Task: estimate the r2SCAN+rVV10 result for InTe2Se (P21/m) (remark: without LO-TO splitting).
Answer: highest optical phonon frequency at Γ 207 cm^-1

Q: What does DFT-r2SCAN give for Bi<sub>2</sub>SrO<sub>6</sub> (P-31m) (remark: without LO-TO splitting)?
A: The highest optical phonon frequency at Γ is 577 cm^-1.

Q: What does r2SCAN+rVV10 give for AgIn2AsSe2 (I-4m2) (remark: without LO-TO splitting)?
A: The highest optical phonon frequency at Γ is 223 cm^-1.

Q: What does r2SCAN+rVV10 give for TiP<sub>2</sub>S<sub>8</sub> (P-4n2) (remark: without LO-TO splitting)?
A: The highest optical phonon frequency at Γ is 656 cm^-1.

Task: estimate the r2SCAN+rVV10 result for C₄H₃AgN₂O (P2₁/c, No. 14) (remark: without LO-TO splitting).
Answer: highest optical phonon frequency at Γ 3221 cm^-1

Q: What does DFT-r2SCAN give for ZnAlCr₄S₈ (zinc aluminum chromium sulfide) (F4̄3m) (remark: without LO-TO splitting)?
A: The highest optical phonon frequency at Γ is 396 cm^-1.

Task: estimate the r2SCAN+rVV10 result for CsBrF (I4/mmm) (remark: without LO-TO splitting).
Answer: highest optical phonon frequency at Γ 279 cm^-1

Task: estimate the DFT-r2SCAN result for BiMgO(AsO4) (P-1) (remark: without LO-TO splitting).
Answer: highest optical phonon frequency at Γ 859 cm^-1

Q: What does r2SCAN+rVV10 give for MnTb<sub>7</sub>I<sub>12</sub> (R-3) (remark: without LO-TO splitting)?
A: The highest optical phonon frequency at Γ is 219 cm^-1.

Q: What does r2SCAN+rVV10 give for PtMn<sub>2</sub>S<sub>6</sub> (C2/m) (remark: without LO-TO splitting)?
A: The highest optical phonon frequency at Γ is 376 cm^-1.

Q: What does DFT-r2SCAN give for MoZnCa<sub>2</sub>O<sub>6</sub> (P2<sub>1</sub>/c) (remark: without LO-TO splitting)?
A: The highest optical phonon frequency at Γ is 788 cm^-1.

Q: What does r2SCAN+U give for Ni<sub>5</sub>Ca<sub>6</sub>O<sub>15</sub> (P2<sub>1</sub>) (remark: without LO-TO splitting)?
A: The highest optical phonon frequency at Γ is 679 cm^-1.